* Ba1 Ca1 O9 P2 V1 (P2_1/c, No. 14), (10-2) slab, terminated by Ba over O: r2SCAN+U directionally averaged tensile surface stress 0.1 N/m
* Ag2 Ge1 O3 (P2_12_12_1, No. 19), (001) slab, terminated by Ag over O: r2SCAN meta-GGA directionally averaged tensile surface stress -0.6 N/m
* Li4 O4 Pb1 (Cmcm, No. 63), (110) slab, terminated by Li over 2 Li: r2SCAN meta-GGA directionally averaged tensile surface stress 0.6 N/m
* Hf1 N2 Zn1 (I4_1/amd, No. 141), (100) slab, terminated by Hf1 N2 Zn1 over Hf1 N2 Zn1: r2SCAN meta-GGA directionally averaged tensile surface stress 2.1 N/m